DFT results

We ran DFT-r2SCAN on AlGe3N5 in Cc, #9 and found that its ΔE_f is -0.27 eV per atom.
We ran DFT-r2SCAN on Mg3SnO5 in Cmcm, #63 and found that its ΔE_f is -2.50 eV per atom.
We ran DFT-r2SCAN on MgSi2CN2 in Cc and found that its ΔE_f is -0.93 eV per atom.
We ran DFT-r2SCAN on Ti2TaVN6 in P4mm, #99 and found that its ΔE_f is -1.24 eV per atom.
We ran DFT-r2SCAN on MoNi2Si2 in Pbca, #61 and found that its ΔE_f is -0.47 eV per atom.
We ran DFT-r2SCAN on Ga3AlO6 in P63/mcm, #193 and found that its ΔE_f is -2.11 eV per atom.
We ran r2SCAN+rVV10 on Ti3Cu3Sb4 in Fdd2, #43 and found that its ΔE_f is -0.13 eV per atom.
When Cs2SrFe12O20 in Fm-3 is calculated with r2SCAN+U, the ΔE_f is -1.71 eV per atom.
We ran DFT-r2SCAN on ScGe3N5 in P21, #4 and found that its ΔE_f is -0.48 eV per atom.
We ran DFT-r2SCAN on Ce2Al7 in Imma, #74 and found that its ΔE_f is -0.35 eV per atom.
When RuO3 in P21212 is calculated with r2SCAN+rVV10, the ΔE_f is -0.90 eV per atom.
We ran r2SCAN+U on NiPdF4 in P21/c, #14 and found that its ΔE_f is -1.85 eV per atom.